{"formula": "diamond cubic Si", "case": "B_i defect", "xc": "r2SCAN meta-GGA", "distance from the B atom to its nearest neighbour, Si (charge -1) [Å]": 1.95}